Simulation summary

| Formula | Symmetry | System | Theory | Result |
|---|---|---|---|---|
| MoReS4 | - | sheet | DFT-PBE | a 3.143 Å; lattice parameter b 5.563 Å; mean nearest-neighbor separation 2.397 Å; distance between the outermost atomic planes 3.266 Å; smallest first-neighbour distance of sulfur 2.381 Å; distance from sulfur to the furthest atom in its first coordination sphere 2.465 Å |
| LaPdInO4 (lanthanum palladium indium oxide) | I4mm | under an applied pressure of 8 GPa | DFT-PBE | a 3.945 Å; c lattice constant 11.77 Å; density ρ 7.689 g cm⁻³; mean nearest-neighbor separation 2.142 Å; smallest first-neighbour distance of indium 2.213 Å; distance from indium to the furthest atom in its first coordination sphere 2.213 Å |